{"formula": "amorphous In-Ga-Zn-O (In:Ga:Zn = 1:3:6)", "case": "Zn atom (bonded to 4 O; to 5 O without the defect; 2.35 Å from the defect) at an O vacancy holding one H (charge +1; as H on metal; the missing O was bonded to 2 Ga and 2 Zn; nearest metals Zn at 1.8 Å, Ga at 1.9 Å, Ga at 2.4 Å, Zn at 2.4 Å and Ga at 3.5 Å)", "xc": "r²SCAN", "remark": "not checked against measurements; a learned potential made the glass; without the cell's charged background, about 0.2 eV higher per unit of positive charge; with the core hole its sign may differ", "initial-state Zn 1s core-level binding energy shift relative to the Zn average in the defect-free film [eV]": 0.27, "initial-state Zn 1s core-level binding energy shift relative to the same atom in the defect-free structure [eV]": 0.30}